First-principles data

PBEsol gives B2 Fe1 Ni1 (P2_1/m) a D(E) averaged from about 0.2 eV below to about 0.2 eV above EF of 0.387 states/eV per atom.
r2SCAN predicts that Ge1 Ir1 Ru1 Si1 (P4mm) (-0.5% biaxial strain in the (001) plane) has a D(E) averaged from about 0.2 eV below to about 0.2 eV above EF of 0.391 states/eV per atom, a ⟨vF⟩ of 5.842 10⁵ m/s, a strain energy of 0.727 meV atom⁻¹ and a mean biaxial stress (tension positive) of -2.085 GPa.
PBEsol predicts that Sc6ZnInC2 (P4/mmm) has a D(E) averaged from about 0.2 eV below to about 0.2 eV above EF of 0.792 states/eV per atom.
r2SCAN predicts that B2 ScAl (+2.4% biaxial strain in the (001) plane) has a D(E) averaged from about 0.2 eV below to about 0.2 eV above EF of 0.394 states/eV per atom, a ⟨vF⟩ of 4.940 10⁵ m/s, a strain energy of 4.798 meV atom⁻¹ and a mean biaxial stress (tension positive) of 1.762 GPa.
LDA predicts that rock-salt zirconium monosulfide (remark: doubtful) has a D(E) averaged from about 0.2 eV below to about 0.2 eV above EF of 0.649 states/eV per atom and a ⟨vF⟩ of 8.392 10⁵ m/s.
PBEsol gives Co1 Ge2 Ni1 Si2 (R-3m) a D(E) averaged from about 0.2 eV below to about 0.2 eV above EF of 0.207 states/eV per atom.
PW91 gives yttrium palladium borocarbide (I4/mmm) a D(E) averaged from about 0.2 eV below to about 0.2 eV above EF of 0.454 states/eV per atom.
r2SCAN gives CuBiOTe (P4/nmm) (+2% biaxial strain in the (100) plane, other dimensions held) (remark: doubtful) a D(E) averaged from about 0.2 eV below to about 0.2 eV above EF of 0.070 states/eV per atom.